{"formula": "TaNiSi", "sg": "F-43m", "xc": "r2SCAN meta-GGA", "electronic DOS in a window of about ±0.2 eV centered on the Fermi energy [states/eV per atom]": 0.683, "mean Fermi velocity ⟨vF⟩ [10⁵ m/s]": 4.009, "isotropic shear modulus μ (Hill approximation) [GPa]": 81.84, "E_Hill [GPa]": 216.3, "elastic stiffness coefficient c11 [GPa]": 304.9, "elastic stiffness coefficient c12 [GPa]": 150.3}
{"formula": "rhombohedral Pb2Si3C3Sn2", "sg": "R3m, No. 160", "case": "at 4 GPa", "xc": "DFT (PBEsol)", "electronic DOS in a window of about ±0.2 eV centered on the Fermi energy [states/eV per atom]": 0.251}
{"formula": "TaNb4CN4", "sg": "Amm2", "case": "at 4 GPa", "xc": "rev-vdW-DF2", "electronic DOS in a window of about ±0.2 eV centered on the Fermi energy [states/eV per atom]": 0.318}
{"formula": "tetragonal RuCuAl4", "sg": "I422, No. 97", "xc": "r2SCAN meta-GGA", "electronic DOS in a window of about ±0.2 eV centered on the Fermi energy [states/eV per atom]": 0.479}
{"formula": "orthorhombic TaTi3Si2Ge2", "sg": "Pmmm, No. 47", "case": "-4.5% biaxial strain in the (100) plane, other dimensions held", "xc": "DFT (PBE)", "remark": "doubtful: the average over energy may be far from the value at the Fermi level itself, and can even change the other way", "electronic DOS in a window of about ±0.2 eV centered on the Fermi energy [states/eV per atom]": 0.571}
{"formula": "RbLaBi", "sg": "I4/mmm", "xc": "DFT (PBE)", "electronic DOS in a window of about ±0.2 eV centered on the Fermi energy [states/eV per atom]": 0.634}
{"formula": "monoclinic SnWS2Se2", "sg": "P2/m, No. 10", "case": "at 4 GPa", "xc": "optB88-vdW", "electronic DOS in a window of about ±0.2 eV centered on the Fermi energy [states/eV per atom]": 0.404}
{"formula": "ε1-Cu3Ge", "sg": "Pmmn, No. 59", "xc": "DFT (PBE)", "electronic DOS in a window of about ±0.2 eV centered on the Fermi energy [states/eV per atom]": 0.281}
{"formula": "monoclinic TaNbCN", "sg": "Pm, No. 6", "case": "+2% biaxial strain in the (001) plane, other dimensions held", "xc": "PW91", "electronic DOS in a window of about ±0.2 eV centered on the Fermi energy [states/eV per atom]": 0.589, "strain energy Es [meV per atom]": 21.12, "mean biaxial stress (tension positive) [GPa]": 14.30}
{"formula": "rhombohedral CuZr", "sg": "R-3m, No. 166", "xc": "SCAN", "electronic DOS in a window of about ±0.2 eV centered on the Fermi energy [states/eV per atom]": 1.031, "mean Fermi velocity ⟨vF⟩ [10⁵ m/s]": 4.067}
{"formula": "monoclinic Ti5WC3", "sg": "Cm, No. 8", "case": "+3.38% shear strain between [010] and [100]", "xc": "DFT (PBEsol)", "electronic DOS in a window of about ±0.2 eV centered on the Fermi energy [states/eV per atom]": 0.625, "strain energy Es [meV per atom]": 5.676, "shear component of the stress tensor [GPa]": 4.152}
{"formula": "Ti2InN MAX phase", "case": "-1.5% uniaxial strain along [11-20]", "xc": "r2SCAN meta-GGA", "electronic DOS in a window of about ±0.2 eV centered on the Fermi energy [states/eV per atom]": 0.499, "strain energy Es [meV per atom]": 2.406, "uniaxial stress (tension positive) [GPa]": -3.711}
{"formula": "Cd3Al", "sg": "P-6m2", "xc": "SCAN", "remark": "doubtful", "electronic DOS in a window of about ±0.2 eV centered on the Fermi energy [states/eV per atom]": 0.337, "mean Fermi velocity ⟨vF⟩ [10⁵ m/s]": 9.193}
{"formula": "monoclinic CoPd", "sg": "C2/m, No. 12", "xc": "r2SCAN meta-GGA", "electronic DOS in a window of about ±0.2 eV centered on the Fermi energy [states/eV per atom]": 0.886, "mean Fermi velocity ⟨vF⟩ [10⁵ m/s]": 3.347, "spin polarisation of the electronic states near the Fermi level [%]": -72.58, "maximum site-projected spin moment [μ_B]": 2.149, "experiment": "CoPd (phase not stated): ordered moment = 1.97 μB (for Co, neutron diffraction)"}
{"formula": "trigonal AuInSn2", "sg": "P-3m1, No. 164", "xc": "DFT (PBE)", "electronic DOS in a window of about ±0.2 eV centered on the Fermi energy [states/eV per atom]": 0.353, "mean Fermi velocity ⟨vF⟩ [10⁵ m/s]": 9.271}
{"formula": "orthorhombic CaZrSn2Si2", "sg": "Imm2, No. 44", "xc": "DFT (PBEsol)", "electronic DOS in a window of about ±0.2 eV centered on the Fermi energy [states/eV per atom]": 0.536}